porous organosilicate glass (SiCOH) with two methyl groups to three Si (modelled as Si27C18O45H54), reaction Si-O + HF → Si-F + H-O of one molecule with one Si-O bond, lowest found in a search over such bonds by PBE0-D3(BJ) on r2SCAN+rVV10 geometries (remark: the same calculation in r2SCAN+rVV10 missed its lab check on reaction energies; the glass is a bond-switching model) => ΔEr with respect to the isolated gas molecule and the empty glass host (exothermic if < 0) -0.64 eV
electron-attachment-induced fragmentation of gaseous Zn(SH) into SH⁻ and a neutral zinc atom by B2GP-PLYP-D3(BJ)//ωB97X-D3(BJ) (remark: not checked against measurements) => minimum energy thermochemically required for the reaction at 0 K -0.98 eV
amorphous oxide with a metal composition of In:Ga:Zn = 5:1:3, In atom (bonded to 5 O; to 6 O without the defect; 2.49 Å from the defect) at an O vacancy (charge 0; the missing O was bonded to 2 In, 1 Ga and 1 Zn; nearest metals Ga at 1.7 Å, Zn at 1.7 Å, In at 2.5 Å, In at 3.0 Å and Ga at 3.5 Å) by r²SCAN (remark: such values missed their lab check, which had only other elements; a learned potential made the glass) => ¹¹⁵In nuclear quadrupole coupling constant (C_Q) -153 MHz, ηQ 0.73
W (Im-3m), Co migration by the vacancy mechanism, on W's site, paired with a vacancy of W by PBEsol on r2SCAN geometries (remark: the same calculation in r2SCAN missed its lab check on differences between solutes) => activation energy for diffusion including vacancy formation, thermal equilibrium vacancies 4.85 eV, Q at fixed vacancy concentration 1.43 eV
the reaction CH3CH* + O* → CH2CH* + OH* on Ni(111) by rev-vdW-DF2 (remark: not checked against measurements) => energy change of the surface reaction, each species adsorbed on its own 0.16 eV
the gas-phase dissociation ReBr5 → ReBr4 + Br by PBE0-D3(BJ)//ωB97X-D3(BJ) (remark: not checked against measurements) => BDE(0 K) 2.12 eV
Mo (No. 229), migration of the Cl interstitial by r2SCAN + harmonic transition-state theory (remark: not checked against measurements; most of the impurity would be trapped at vacancies, so a measured diffusivity would be lower) => log₁₀ D (D in m²/s) at 100 °C -9.0, log₁₀ D (D in m²/s) at 400 °C -8.2, log₁₀ D (D in m²/s) at 800 °C -7.8, activation energy for diffusion from the Arrhenius slope at 400 °C 0.13 eV, log₁₀ of the diffusivity prefactor in m²/s at 400 °C -7.2
a-SiO2 (4.1 OH/nm²), N atom (in C4H12N2Sn; bonded to 2 C and Sn) of the adsorbed product of the step O-H* + O-Sn(NMe2)3* → (O)2Sn(NMe2)2* + HNMe2 (earlier: Sn(NMe2)4 binds at O-H and loses NMe2 as HNMe2), adsorbed at a surface density of 0.69 × 10¹⁴ per cm² by r2SCAN+rVV10 (remark: one small patch, and a learned potential made the glass; the surface is metastable, as it has a lower form; the product may have lower forms) => r(N-C) 1.46 angstrom, r(N-Sn) 2.02 angstrom, height above the topmost non-hydrogen atom of the adsorbate-free surface 2.3 angstrom
the aqueous cleavage of the Si-H bond of Si(SiH3)2(OH)-H (a cluster model of silicon) by OH⁻, 3 further explicit waters, etchant at 1 mol/L, associative path by r2SCAN-D4/SMD//B3LYP-D4 (remark: this method missed its lab check; the change with temperature is unreliable) => lg(k/s⁻¹) per bond from Eyring theory at 80 °C and c(etchant) = 1 mol/L 4.3
HexSH adsorbed on bare RuO2(110), coverage 0.85 per nm², intact by vdW-DF2 (remark: the same calculation in r2SCAN+rVV10 missed its lab check; at best metastable, as a reacted form is lower in r2SCAN+rVV10) => adsorption energy E_ads (negative = exothermic) -1.94 eV
hydroxylated monoclinic ZrO2(-111), with 4.5 bridging OH per nm², tetrakis(dimethylamido)zirconium adsorbed on a full inhibitor layer of acetic acid (bound by AcOH + OH* → C2H3O2* + H2O; 4.5 per nm²), less one molecule per cell,, 1.33 nm² cell by ωB97M-V//r2SCAN+rVV10 (remark: not checked against measurements) => molecular ΔE_ads (negative for binding) -1.22 eV
Al2O3/Ge(001) interface with a nearby oxygen vacancy, depth 1.4 Å in a-Al2O3 from interface 1, top Ge(001) face/Al2O3, site bound to 1 Ge and 1 Al by HSE (remark: one site in one model) => total spin magnetic moment (q = +2) 0.00 μ_B, minimum cross-vacancy Ge-Al distance, q = +2 3.06 angstrom
N_O defect in melt-quenched amorphous InGaZnO4 (quench rate: 3 K/ps), oxygen position formerly bound to one zinc (1.97 Å) and three indium atoms (2.10, 2.27, 2.45 Å) by HISS (remark: a learned potential made the glass; not checked against measurements, and a related check on crystals missed; a single hole may be bound too weakly; one site in one model) => transition level ε(1+/0) measured down from the CBM 1.54 eV, transition level ε(0/1−) measured down from the CBM 1.07 eV, transition level ε(1+/0) measured from the VBM 1.96 eV, transition level ε(0/1−) measured from the VBM 2.42 eV
TaSi2 (No. 180), Ag diffusion via vacancies, replacing silicon, with a silicon-site vacancy as its partner by RPBE on r2SCAN geometries (remark: not checked against measurements; activation energies built on it missed their lab check) => Em along [001] 0.86 eV, upper bound on the 3D migration barrier 1.04 eV, energy of the highest solute–vacancy exchange transition state above the lowest-energy solute–vacancy pair 0.62 eV
Si (No. 227), periodically ordered alloy containing 1 Be_Si per 16 Si lattice sites, Si15Be (F-43m), uncharged cell, pure shear stress on (111) along [11-2], other stresses zero by GGA-PBEsol => shear stress based on instantaneous area at a shear strain γ of 1.4% 0.48 GPa, shear stress based on instantaneous area at a shear strain γ of 3.5% 1.09 GPa, shear stress based on instantaneous area at a shear strain γ of 7% 2.16 GPa, shear stress based on instantaneous area at a shear strain γ of 10.5% 3.16 GPa, shear stress based on instantaneous area at a shear strain γ of 14% 4.22 GPa, shear stress based on instantaneous area at a shear strain γ of 17.5% 5.02 GPa
substitutional vanadium at the Zr site in free-standing monolayer 1T-ZrS2 by rev-vdW-DF2 (remark: a lower bound, as the guest's own compounds aren't counted; not checked against measurements) => neutral defect formation energy (Zr-rich, V from bcc V) 2.93 eV, neutral defect formation energy (S-rich, V from bcc V) -1.77 eV
gas-phase reaction Si(iPr)Cl3 → SiCl3 + iPr by a collision-limit estimate on r2SCAN-D4//PBE0-D3(BJ) (remark: not checked against measurements) => log10 of the upper limit to the high-pressure-limit rate constant (s⁻¹) at 200 °C -16.0, log10 of the upper limit to the high-pressure-limit rate constant (s⁻¹) at 300 °C -9.7, log10 of the upper limit to the high-pressure-limit rate constant (s⁻¹) at 400 °C -5.3
MoSi2 (No. 139), freestanding 0.78 nm thick membrane with (001) surface orientation, made, 6 atomic planes, both sides ending in Si 1.29 Å above the adjacent Mo plane as cut, ordered O overlayer adsorbed on the upper side at 9.7 atoms nm⁻², current in the [110] direction at 300 K by PBEsol on rescaled r2SCAN geometries (remark: not checked against measurements; partly reconstructed from the ideal cut; for the clean film: very sensitive to the Fermi level) => ballistic conductance normalised by that of the bare film for the same transport direction 0.720
Ti(0001) with 0.8×10¹⁴ I/cm² on its terrace, etch step *TiI + *I → TiI2(g) (the Ti is an adatom, and takes I from the terrace), cell area 1.19 nm² by RPBE//r2SCAN+rVV10 (remark: not checked against measurements; its electronic state is in doubt; r2SCAN+rVV10's magnetism here may be an artefact) => ΔE to the adsorbed final state, prior to desorption -0.01 eV
amorphous In-Ga-Zn oxide (In:Ga:Zn = 5:1:6), Zn atom (neighbours O at 1.95, 1.99, 2.03 and 2.05 Å; nearest metal In at 3.02 Å; 2.24 Å from the defect) at interstitial H (charge +1; as a hydroxyl; nearest metals Zn at 2.2 Å, Zn at 2.5 Å, In at 2.6 Å, In at 2.7 Å and Ga at 2.9 Å) by r²SCAN (remark: such values missed their lab check; a learned potential made the glass) => QCC C_Q for Zn-67 23.1 MHz, ηQ 0.68
amorphous oxide with a metal composition of In:Ga:Zn = 4:2:3, O atom (bonded to 2 In, 1 Ga and 1 Zn; 3.24 Å from the defect) at an O vacancy holding one H (charge +1; as H on metal; the missing O was bonded to 1 In, 1 Ga and 2 Zn; nearest metals Zn at 1.9 Å, Zn at 2.0 Å, Ga at 2.9 Å, Ga at 3.0 Å and In at 3.7 Å) by LAK on r2SCAN geometries (remark: such values missed their lab check; a learned potential made the glass; includes a lasting rearrangement of the glass) => ¹⁷O QCC (C_Q) -2.95 MHz
the gas-phase reaction Si(CF3)(NMe2)3 → Si(NMe2)3 + CF3 by ωB97M-V//PBE0-D3(BJ) => bond dissociation energy at 298 K (as an enthalpy) 404.6 kJ/mol, Gibbs free energy change of the reaction at 298 K and 1 bar 348 kJ/mol, Gibbs free energy change of the reaction at 500 K and 1 bar 308 kJ/mol, Gibbs free energy change of the reaction at 700 K and 1 bar 270 kJ/mol
bare AlN(10-10), gain peak (mostly the symmetric C-H stretch of CH3 bonded to N) in the infrared difference spectrum (after less before, reacting groups only, field normal to the surface, 20 cm-1 line width) of the step SiMe3(NMe2) → SiMe3* + NMe2*, simulation cell of 0.9 nm² by r2SCAN+rVV10 (remark: not checked against measurements; the product may have lower forms) => height-matched single-line IR intensity gained per simulation cell 13 km/mol
fcc Cu(111) under a monolayer of hexagonal BN, cell cross-section parallel to the surface: 89 Å² by PBEsol + Boltzmann transport (remark: the same calculation in r2SCAN missed its lab check; the layer has no moiré or disorder to scatter from) => degree of diffuse electron scattering, 1 - p (0 when purely specular) 0.201, slope of film resistivity versus inverse thickness per surface, thick-film limit 2.32 μΩ cm nm